Simulation summary

Q: What does hybrid DFT (HSE06) give for the Ba-Ni-Ag compound BaNi3Ag2 in P6/mmm?
A: The Poisson's ratio (Hill average) is 0.307, the longitudinal speed of sound in a polycrystal is 4.044 km/s, the transverse speed of sound in a polycrystal is 2.135 km/s and the elastic Debye temperature is 271.1 K.

Q: What does PBEsol+SOC give for the Al-Cu compound Al3Cu2 in I4/mmm (at 4 GPa)?
A: The density of states within about 0.2 eV of the Fermi level is 0.338 states/eV per atom.

Q: What does hybrid DFT (HSE06) give for manganese silicide (MnSi2) in I4/mcm?
A: The lowest optical phonon at the zone centre (negative if imaginary) is -62.20 cm⁻¹.

Q: What does DFT (r2SCAN) give for barium strontium calcium telluride (BaSr2Ca2Te5) in C2/m?
A: The volume is 36.8 Å³/atom.

Q: What does hybrid DFT (HSE06) give for cadmium zinc telluride (Cd3Zn2Te5) in R3m (+3% [11-20] uniaxial strain) (remark: without LO-TO splitting)?
A: The highest zone-center phonon is 184 cm-1.

Q: What does DFT (r2SCAN) give for zinc mercury indium fluoride (ZnHgIn2F10) in P-1?
A: The lowest optical phonon at the zone centre (negative if imaginary) is -45.79 cm⁻¹, the mean electronic relative permittivity is 2.466 and the long-wavelength refractive index (mean over directions) is 1.570.

Task: estimate the PET-OMat-S+D3(BJ) (machine-learned potential) result for Li2Ba2SbAs in P-6m2.
Answer: lowest optical phonon at the zone centre (negative if imaginary) 64.54 cm⁻¹

Q: What does BEEF-vdW give for MgBeCd4Se2Te4 in C2?
A: The volume is 31.6 Å³/atom.